Rb2Pd3S4 (#69), temperature: 600, bands: hse06, doping: 21 by r²SCAN's bands fitted to HSE06's (with spin-orbit coupling) => band gap of the bands used, in HSE06 with spin-orbit coupling, negative for an overlap 2.20 eV
B4 ZnO by HSE06 => calculated band gap 2.6 eV [experiment: band gap = 3.2 eV (300 K)]
Ba2CrSe2Br2 (#139) by r²SCAN+rVV10 (remark: or more) => electron mass in the heaviest direction 50 mₑ
LaIr2B2C (#139) by time-dependent LDA => main peak of electron energy loss by TDDFT 29.6 eV
SrPtN (#131) by r2SCAN => share of sunlight that a flat surface absorbs 49 %, plasmonic quality −ε1/ε2 at 633 nm 0.01, reflectance at 633 nm 50 %, transmittance of daylight through a film 10 nm thick 71 %
NbO2I (#62) by r²SCAN+rVV10 => mean electron effective mass 0.83 electron masses
PdSi2As2 (#14) by PBEsol => volume 18 Å³ per atom
Na2Au3Be (#166) by r2SCAN => density 10.12 g/cm³, cohesive energy 2.98 eV/atom, states at Fermi level 0.333 per eV per atom
LuPtB (#62) by PBE => net magnetic moment 0.0 μB per atom
ScTiB4 (#191) by PBEsol => phonon-limited resistivity at 300 K along the best direction 6.12 μΩ cm, ratio of the highest to the lowest resistivity by direction 1.22, phonon-limited resistivity at 77 K by Ziman's formula 0.14 μΩ cm, rise of the phonon-limited resistivity with temperature at 300 K 0.56 % per K, Drude lifetime of the electrons at 300 K 26.6 fs, plasma energy in PBEsol 5.31 eV
zircon-type CaCrO4 by r²SCAN, with polar phonons by Feynman's polaron => mass of the electrons' large polaron 2.838 mₑ
hexagonal antiperovskite LiBa3N by r²SCAN+rVV10 => largest atomic moment 0.11 μB, magnetisation 0.03 T, size of the spin polarisation at Fermi level 19 %, lead of parallel spins over the best other order 11 meV per magnetic atom
Ti2SnB (P63/mmc) by r2SCAN => density 5.85 g/cm³, cohesive energy 5.26 eV/atom, states at Fermi level 0.339 per eV per atom
LiPd (#187) by PET-MAD, in a cluster expansion on structures that the potential relaxed and DFT didn't => disordering temperature by a learned potential's cluster expansion 1531 K, temperature of full disorder by a learned potential's cluster expansion 1593 K, share of antisites at 1000 K by a learned potential's cluster expansion 1.5 %, ordering energy by a learned potential's cluster expansion 102 meV per atom
CaTaO2N (#26) by r2SCAN => lattice thermal conductivity in its best direction at 300 K by the Boltzmann equation in r2SCAN 4.23 W/(m K), free path beyond which half of the heat is carried at 300 K by the Boltzmann equation in r2SCAN 19.5 nm, mean lattice thermal conductivity with one isotope of each element at 300 K by the Boltzmann equation in r2SCAN 3.92 W/(m K), share of the heat-carrying phonons' scattering that is by four-phonon collisions at 300 K by the Boltzmann equation in r2SCAN 7 %
La3AlO (Pm-3m) by isotropic Eliashberg theory in PBEsol => superconducting temperature by isotropic Eliashberg theory 0.0 K